We ran rev-vdW-DF2 on the reaction SiH4* + Cl* → SiH3* + HCl* on Si-terminated Mo3Si(110) precovered with 8.9 Cl per nm² (1.35 nm² cell) (remark: this method missed its lab check on clean surfaces' barriers; the layer rearranges into a higher form than its reference, and a lower one may exist; it binds differently on the clean surface) and found that its energy of the transition state less that on the clean surface, both relative to the gas is 3.08 eV. We ran RPBE//rev-vdW-DF2 on H₂O(ads) → OH(ads) + H(ads) on Ru(0001) at a CH₂CHCH₂ precoverage of 2.9 nm⁻² (1.02 nm² of surface per periodic cell) (remark: it binds differently on the clean surface) and found that its energy of the transition state less that on the clean surface, both relative to the gas is 0.12 eV. When the reaction TiCpCl3* + H* → TiCpCl2* + HCl* on Al-terminated γ-TiAl(110) precovered with 6.6 H per nm² (1.37 nm² of surface per periodic cell) is calculated with RPBE//rev-vdW-DF2 (remark: the layer has a lower arrangement that the search missed; the path's real top is probably higher; only an estimate, as no saddle converged; it binds differently on the clean surface; the clean surface's value is doubtful), the energy of the transition state less that on the clean surface, both relative to the gas is 0.26 eV. When the reaction Ni(CH2CHCH2)(Cp)* → Ni(CH2CHCH2)* + (Cp)* on Ni/Si-terminated NiSi(111) precovered with 5.2 Cl per nm² (1.16 nm² of surface per periodic cell) is calculated with RPBE//rev-vdW-DF2 (remark: the saddle has no imaginary mode on a rigid slab; the layer rearranges into a higher form than its reference, and a lower one may exist; the search may have missed a lower arrangement of the layer; the clean surface was searched harder than the layer; DFT didn't follow the whole path; it binds differently on the clean surface; the clean surface's value is doubtful), the energy of the transition state less that on the clean surface, both relative to the gas is 2.29 eV. We ran r2SCAN+rVV10//rev-vdW-DF2 on the reaction Ir(C2H4)2(acac)* → Ir(C2H4)(acac)* + C2H4* on Ir(111) precovered with 5.6 CO per nm² (1.61 nm² cell, acac: acetylacetonate) (remark: the same calculation in rev-vdW-DF2 missed its lab check on clean surfaces' barriers; it binds differently on the clean surface; the clean surface's value is doubtful) and found that its energy of the transition state less that on the clean surface, both relative to the gas is 1.08 eV. We ran RPBE//rev-vdW-DF2 on the reaction ScCp2Cl* → ScCpCl* + (Cp)* on Al/Sc-terminated Al3Sc(111) precovered with 5.4 C2H5 per nm² (2.03 nm² of surface per periodic cell) (remark: the layer rearranges into a higher form than its reference, and a lower one may exist; it binds differently on the clean surface; DFT didn't follow the whole path; the clean surface's value is doubtful) and found that its energy of the transition state less that on the clean surface, both relative to the gas is 3.70 eV. When the reaction Co(acac)2* → Co(CH3C(O)CHC(CH2)O)(acac)* + H* on Si-terminated CoSi2(111) precovered with 4.7 I per nm² (1.49 nm² cell, acac: acetylacetonate) is calculated with rev-vdW-DF2 (remark: this method missed its lab check on clean surfaces' barriers; the layer rearranges into a higher form than its reference, and a lower one may exist; it binds differently on the clean surface), the energy of the transition state less that on the clean surface, both relative to the gas is 1.24 eV. When the reaction Cu(hfac)2* → Cu(CF3C(O)CC(CF3)O)(hfac)* + H* on Al-terminated θ-CuAl2(001) precovered with 2.7 C2H5 per nm² (1.83 nm² cell, hfac: hexafluoroacetylacetonate) is calculated with RPBE//rev-vdW-DF2 (remark: the surface itself rearranges; a lower path, on which other bonds change too, may exist; it binds differently on the clean surface; further bonds break past the saddle), the energy of the transition state less that on the clean surface, both relative to the gas is 2.45 eV. When the elementary step Mo((CH₃)₃CN)2(N(CH₃)₂)2(ads) → Mo((CH₃)₃CN)(N(CH₃)₂)2(ads) + (CH₃)₃CN(ads) on CO-precovered Mo(110) (9.1 CO nm⁻²) (1.75 nm² of surface per periodic cell) is calculated with optB88-vdW//rev-vdW-DF2 (remark: the same calculation in rev-vdW-DF2 missed its lab check on clean surfaces' barriers; the barrier may be far too high, as the path may not begin at the reactant's lowest pose; the layer rearranges into a higher form than its reference, and a lower one may exist; only an estimate, as no saddle converged; it binds differently on the clean surface), the energy of the transition state less that on the clean surface, both relative to the gas is 6.25 eV. When the reaction AlCl3* → AlCl2* + Cl* on Al-terminated RuAl(100) precovered with 1.9 tmm per nm² (1.07 nm² cell, tmm: trimethylenemethane) is calculated with r2SCAN+rVV10//rev-vdW-DF2 (remark: the same calculation in rev-vdW-DF2 missed its lab check on clean surfaces' barriers; the saddle has no imaginary mode on a rigid slab; the saddle is mainly another motion than the bond's breaking; the clean surface's value is doubtful), the energy of the transition state less that on the clean surface, both relative to the gas is 0.57 eV. When HCOOH(a) → HCO(a) + OH(a) on Rh(111) precovered with 3.0 × 10¹⁴ PF₃/cm² (1.01 nm² of surface per periodic cell) is calculated with RPBE//rev-vdW-DF2 (remark: the barrier may be too high, as the path starts above the reactants' lowest state; the clean surface's value is doubtful), the energy of the transition state less that on the clean surface, both relative to the gas is 0.19 eV. When the splitting of adsorbed SiH₂Cl₂ into adsorbed SiH₂Cl and one chlorine adatom on Si-terminated NbSi₂(10-12) with silicon predeposited at an areal density of 13.7 atoms/nm² (1.53 nm² of surface per periodic cell) is calculated with optB88-vdW//rev-vdW-DF2 (remark: the same calculation in rev-vdW-DF2 missed its lab check on clean surfaces' barriers; the layer has a lower arrangement that the search missed; it binds differently on the clean surface), the energy of the transition state less that on the clean surface, both relative to the gas is 0.65 eV. When the reaction Si2Cl6* → 2 SiCl3* on Si-terminated PtSi(011) (axes b < a < c) precovered with 3.8 PF3 per nm² (1.58 nm² of surface per periodic cell) is calculated with RPBE//rev-vdW-DF2 (remark: the layer has a lower arrangement that the search missed; the surface itself rearranges; only an estimate, as no saddle converged; the clean surface's value is doubtful; it binds differently on the clean surface), the energy of the transition state less that on the clean surface, both relative to the gas is 2.05 eV. We ran r2SCAN+rVV10//rev-vdW-DF2 on the dissociation of Ti(CH₃)Cl₃* into Ti(CH₃)Cl₂* and Cl* on the Si-terminated C54 TiSi₂(111) surface precovered with 17.6 Ti atoms/nm² (1.36 nm² of surface per periodic cell) (remark: the same calculation in rev-vdW-DF2 missed its lab check on clean surfaces' barriers; the program warned about an electronic state; the clean surface's value is doubtful) and found that its energy of the transition state less that on the clean surface, both relative to the gas is -5.15 eV. We ran RPBE//rev-vdW-DF2 on the dissociation of adsorbed SiH₃Cl into adsorbed SiH₂Cl and H on the Ni-covered, Si-terminated NiSi₂(111) surface (15.6 Ni nm⁻²) (1.15 nm² of surface per periodic cell) (remark: it binds differently on the clean surface) and found that its energy of the transition state less that on the clean surface, both relative to the gas is -1.51 eV. We ran rev-vdW-DF2 on the reaction Si2H6* → SiH3SiH2* + H* on Si-terminated TaSi2(10-12) precovered with 6.5 I per nm² (1.53 nm² cell) (remark: this method missed its lab check on clean surfaces' barriers; the surface itself rearranges; the layer rearranges into a higher form than its reference, and a lower one may exist; the search may have missed a lower arrangement of the layer; it binds differently on the clean surface; the clean surface's value is doubtful) and found that its energy of the transition state less that on the clean surface, both relative to the gas is 2.09 eV. When the reaction Ni(dmap)2* → Ni(dmap)* + dmap* on Al/Ni-terminated NiAl(110) precovered with 21.9 Ni per nm² (1.64 nm² cell, dmap: 1-dimethylamino-2-propoxide) is calculated with r2SCAN+rVV10//rev-vdW-DF2 (remark: the same calculation in rev-vdW-DF2 missed its lab check on clean surfaces' barriers; may include the slab's own magnetism; the program warned about an electronic state; the clean surface was searched harder than the layer; DFT didn't follow the whole path; it binds differently on the clean surface; the clean surface's value is doubtful), the energy of the transition state less that on the clean surface, both relative to the gas is -1.61 eV. When the reaction IrF6* + Si* → IrF5* + SiF* on Si-terminated IrSi(011) (axes b < a < c) precovered with 7.6 Si per nm² (1.57 nm² of surface per periodic cell) is calculated with r2SCAN+rVV10//rev-vdW-DF2 (remark: the same calculation in rev-vdW-DF2 missed its lab check on clean surfaces' barriers; the surface itself rearranges; the clean surface's value is doubtful; only an estimate, as no saddle converged; it binds differently on the clean surface; the top lies below the separated reactants or products), the energy of the transition state less that on the clean surface, both relative to the gas is -2.26 eV. We ran r2SCAN+rVV10//rev-vdW-DF2 on the reaction Mo((CH3)3CN)2(N(CH3)2)2* + H* → Mo((CH3)3CN)2(N(CH3)2)* + HN(CH3)2* on Si-terminated tetragonal MoSi2(112) precovered with 4.8 H per nm² (1.65 nm² of surface per periodic cell) (remark: the same calculation in rev-vdW-DF2 missed its lab check on clean surfaces' barriers; the surface itself rearranges; the clean surface's cell may differ in width) and found that its energy of the transition state less that on the clean surface, both relative to the gas is -0.04 eV.